First-principles data

Calculations on TiWC2 (space group P63/mmc) with r2SCAN meta-GGA yield a volume of 10.1 A^3/atom.
Calculations on NH4Ga4F12 (space group P3m1) with r2SCAN meta-GGA yield a volume of 11.2 A^3/atom.
With r2SCAN meta-GGA, we obtain for Mg4SnW2O12 (space group R-3) a volume of 10.6 A^3/atom.
With r²SCAN+U, we obtain for CaCo5O10 (space group P-1) a volume of 9.4 A^3/atom.